formula & space group & case & theory & result \\
\hline
Co3 Fe1 Ni3 & P6$_{3}$/m, hexagonal & - & DFT (PBEsol) & density of states N(E) averaged over approximately E$_{F}$ ± 0.4 eV 0.797 states/eV per atom; spin polarization near E$_{F}$ -46.81 %; largest on-site spin moment 2.643 μ_B \\
Hf3ZrTaS10 & P3m1 & Nb substituting for Hf (site 2 of 3), 1 in 9 & r2SCAN+D3(BJ) & density of states N(E) averaged over approximately E$_{F}$ ± 0.4 eV 0.293 states/eV per atom \\